First-principles data

clean Cu(111) surface, Nb atom (bonded to 5 F, and to Cu of the surface) of intact adsorbed NbF5, 1.14 nm⁻² coverage | RPBE ΔSCF on r²SCAN+rVV10 geometries (remark: its lab check passed, but had no case like this; its calibration, in a metal, may not carry over; less sure for a transition metal in a compound) | Nb 3d5/2 binding energy (referenced to the Fermi level, calibrated to one measured line): 206.86 eV
bare Nb(110), surface Nb atom (bonded to 10 Nb, and to Mo and 2 Cl of the adsorbate; level with the adsorbate-free surface's top heavy atom; one of 4 alike) beside the adsorbed product of the step MoCl5 → MoCl4* + Cl*, coverage 0.81 per nm² | PBEsol ΔSCF on r²SCAN+rVV10 geometries (remark: its lab check passed, but had no case like this; the product may have lower forms) | Nb 3d5/2 binding energy (referenced to the Fermi level, calibrated to one measured line): 202.75 eV | XPS chemical shift of Nb 3d5/2 from the substrate component: 0.48 eV